Simulation summary

Q: What does HSE06+D3(BJ) give for a substitutional copper impurity at the lead site (CuPb) in BaPb2C2O6F2 (R-3m, no. 166) (1 of 8 replaced)?
A: The computed E_LUMO − E_HOMO is 3.119 eV, the net μ_spin per cell is 1 Bohr magnetons and the max. atomic spin moment m_s is 0.761 Bohr magnetons.

Q: What does HISS give for a substitutional titanium impurity at the yttrium site (TiY) in Y3InO6 (R-3, no. 148) (1 of 12 replaced)?
A: The computed E_LUMO − E_HOMO is 3.808 eV, the net μ_spin per cell is 1 Bohr magnetons and the max. atomic spin moment m_s is 0.776 Bohr magnetons.

Q: What does DFT (PBEsol) give for a neutral antimony-site vacancy (VSb) (site 1 of 2) in B2PSb (R3m, no. 160) (supercell of 32 atoms) (remark: doubtful: the moment doesn't fit the electron count, so bands are partly filled on this k-mesh)?
A: The computed E_LUMO − E_HOMO is 0.000 eV.

Task: estimate the optB88-vdW result for a substitutional nitrogen impurity at the oxygen site (NO) (site 3 of 3) in Rb2LiAsO4 (Cmc21, no. 36) (1 of 24 replaced).
Answer: computed E_LUMO − E_HOMO 0.670 eV